DFT results

formula; space group; case; theory; result
Sc3SbTe2 (01-12) surface; R-3m; -; r2SCAN+rVV10; work function 3.86 eV
Cu2MgSiTe4; I-4; -; HSE06; "computed least direct gap 1.55 eV; computed band gap with spin-orbit coupling 1.15 eV"
Ga3BN4; Cm; -; HSE06; "computed least direct gap 3.67 eV; computed band gap with spin-orbit coupling 3.67 eV"
tetragonal spinel MnV2O4; I4_1/a; -; r2SCAN+U; formation energy -2.42 eV per atom
Pd3Ag2S; P4132; (221) surface; r2SCAN; surface energy 0.96 J/m²
Ta2SiC (10-10) surface; P6_3/mmc; -; r2SCAN; surface energy 2.06 J/m²
CaPtCu intermetallic; Pnma; -; r2SCAN+rVV10; formation energy -0.57 eV per atom
Ag5In2 intermetallic; Cccm; (0 1 0) face; r2SCAN; work function 4.17 eV